r2SCAN predicts that BaIr2 (space group Fd-3m, #227) has a density of 14.19 g/cm³, a cohesive energy of 5.55 eV/atom and a states at Fermi level of 0.695 per eV per atom.
r2SCAN gives CoNi (space group R-3m, #166) a density of 9.22 g/cm³, an energy above competing phases of 31 meV/atom, a cohesive energy of 4.67 eV/atom and a states at Fermi level of 1.00 per eV per atom.
r2SCAN predicts that Pd4SnSb12 (space group Im-3, #204) has a bulk modulus of 78 GPa.
r2SCAN gives Na3Fe4O8 (space group P-4, #81) a net moment of 0.07 μB per atom.